Simulation summary

PET-OMat-S (machine-learned potential) run on NbTaHfC₃ in No. 44 finished: G_VRH = 180.5 GPa, Hill-averaged Young's modulus = 444.5 GPa, ν_H = 0.232, v_L (polycrystal) = 6.682 km s⁻¹, v_t (polycrystal) = 3.949 km s⁻¹, Debye characteristic temperature from elastic data = 574.0 K
HSE06@PBE run on GaAs (110), 10.2 Å thick film finished: theoretical minimum direct band gap = 1.480 eV [experimental value: bulk GaAs (F-43m): band gap = 1.4 eV (300 K)]
PBE+D3(BJ) run on NbOI₂ in No. 5, two-dimensional crystal, 1-layer slab finished: E_vac − E_CBM = 4.44 eV
WC run on Ag₃Au in No. 187, gold-site platinum, doped with 11.1% platinum finished: DOS near E_F (about ±0.4 eV) = 0.306 states/eV per atom
PET-OMat-S (machine-learned potential) run on AuSrSi₃ (100) in No. 107, 8.8 Å thick film finished: surface energy per unit area = 0.65 J/m2
DFT-LDA run on GeBiSbTe₄ in No. 11, two-dimensional crystal, 2-layer-thick film finished: E_vac − E_CBM = 4.39 eV
PBE0@PBE run on SiO2 in Cc, (010) surface, 4.4 Å film finished: theoretical electronic band gap = 8.02 eV [experimental value: bulk SiO2 (phase not stated): band gap = 9.0 eV (indirect)]
r2SCAN meta-GGA run on In2Al8P5SbAs4 in Cm finished: electron effective mass m* = 0.34 m0
PET-OMat-S (machine-learned potential) run on Zr2GeSi3N8 in R-3m finished: Debye characteristic temperature from elastic data = 556.4 K
PBE+D3(BJ) run on gamma-GaSe, two-dimensional crystal, 3-layer-thick film finished: average nearest-neighbor distance = 2.468 angstrom, thickness between the outermost atoms = 20.72 angstrom, average interlayer spacing = 7.945 angstrom
DFT (PBE) run on CoAuTl2Al2 in R-3m, (11-20) surface, 4.2 Å film finished: surface energy per unit area = 0.81 J/m2
DFT (PBE) run on SrCu2O2 in I41/amd, Co substituting for Cu, 12.5% Co finished: total spin moment m_s of the cell = 2 μB, largest local magnetic moment (spin contribution) = 1.724 μB
PBE+D3(BJ) run on In₃P₂Sb in No. 119, neutral antimony-on-phosphorus antisite defect, 30-atom supercell, elemental reference states (remark: doubtful: it includes the strain energy of another functional's geometry) finished: E_f = 0.44 eV
PET-OMat-S+D3(BJ) (machine-learned potential) run on defect chalcopyrite Al₂CdTe₄ in No. 82, aluminum-site tin (site 2 of 2), sublattice concentration 1/10 finished: substitutional energy = 1.07 eV
SevenNet-0 (machine-learned potential) run on SrCeO3 in P3m1 finished: mean atomic volume = 15.7 A^3/atom
HSE06@PBE run on MgAl2S2Se2 in I41md, neutral Se interstitial, 28-atom cell finished: theoretical largest E_g near the Fermi energy = 1.847 eV, theoretical energy gap between occupied and unoccupied states = 1.847 eV